Simulation summary

compound & space group & functional & bulk modulus B$_0$ [GPa] \\
\hline
Mn$_2$NaGe$_2$ & I4/mmm & r2SCAN meta-GGA & 54 \\
Zn$_4$Te$_3$Se & P$\bar{4}$3m & r²SCAN+rVV10 & 55 \\
LaAsTe & Pnma & r²SCAN+D4 & 62 \\
GdSbTe$_3$ & R3m & r²SCAN+rVV10 & 31 \\
Ni$_{16}$Sc$_6$Si$_7$ G-phase & - & r2SCAN meta-GGA & 176 \\
LaSrTe$_2$ & R$\bar{3}$m & DFT (PBEsol) & 47 \\
Sc2AgTl & Fm-3m & r²SCAN+rVV10 & 86 \\
RuLiO$_2$ & Pnnm & r2SCAN meta-GGA & 210 \\